First-principles data

La8GeP5 (space group I-4)
functional: DFT-r2SCAN
remark: the crystal is unstable
−ΔE for reaction with Mg(s): 1.08 eV per Mg atom

monoclinic Co2Ga7Mg3 (space group No. 15)
functional: DFT-r2SCAN
−ΔE for reaction with Mg(s): 0.17 eV per Mg atom
first-step mass gain due to Mg uptake: 7.2 %

orthorhombic N4ScTi3 (space group No. 65)
functional: DFT-r2SCAN
−ΔE for reaction with Mg(s): 0.00 eV per Mg atom
first-step mass gain due to Mg uptake: 0.0 %

tetragonal Al5Ni2Zr (space group No. 139)
functional: DFT-r2SCAN
−ΔE for reaction with Mg(s): 0.00 eV per Mg atom
first-step mass gain due to Mg uptake: 0.0 %

hexagonal Co2Sc6Si (space group No. 189)
functional: DFT-r2SCAN
remark: the crystal is unstable
−ΔE for reaction with Mg(s): 1.84 eV per Mg atom

orthorhombic SiY2 (space group No. 63)
functional: DFT-r2SCAN
remark: the crystal is unstable
−ΔE for reaction with Mg(s): 0.95 eV per Mg atom

Ni8SiP2 (space group P-3)
functional: DFT-r2SCAN
remark: the crystal is unstable
−ΔE for reaction with Mg(s): 1.31 eV per Mg atom

rhombohedral Hf4N3 (space group No. 160)
functional: DFT-r2SCAN
−ΔE for reaction with Mg(s): 0.00 eV per Mg atom
first-step mass gain due to Mg uptake: 0.0 %